Calculated properties

monoclinic Zn2SnGeN4 (Pc, monoclinic), C_N (site 3 of 4), with 12.5% carbon by GGA-PBE (remark: doubtful: the moment doesn't fit the electron count, so bands are partly filled on this k-mesh) -> net spin moment of the cell 0.810 μB, largest spin moment on one atom 0.207 μB
wurtzite magnesium telluride(10-10) surface, 15.8 Å slab by PBEsol+D3 -> electron affinity 3.44 eV
cubic Na4TaNb3O12 (Im-3m, cubic) by SevenNet-0 (machine-learned potential) -> bulk modulus 183 GPa
orthorhombic ordered Ga0.2Al0.8Sb(100) surface (Imm2, orthorhombic), 4.3 Å slab by GGA-PBEsol -> electron affinity 3.78 eV